{"formula": "CoNiGeSi", "sg": "P21/m", "xc": "PET-OMat-S (machine-learned potential)", "bulk modulus [GPa]": 155}
{"formula": "rhombohedral CdZnMg8O10", "sg": "R-3m", "xc": "SevenNet-l3i5 (machine-learned potential)", "bulk modulus [GPa]": 146}
{"formula": "monoclinic Fe2Te3S", "sg": "Pm", "xc": "SevenNet-l3i5 (machine-learned potential)", "bulk modulus [GPa]": 86}
{"formula": "SrPbS2O6", "sg": "Pm", "xc": "SevenNet-l3i5 (machine-learned potential)", "bulk modulus [GPa]": 42}